According to HSE06+D3(BJ), neutral Te on the Nb site in ZrNbTe4 [C2/m] (36-atom cell) has a N(E) within ~0.4 eV of EF of 0.372 states/eV per atom. At the r2SCAN meta-GGA level, Cd substituting for Mg in Mg4LaZn8 [C2/m] (1 in 8) shows a N(E) within ~0.4 eV of EF of 0.267 states/eV per atom.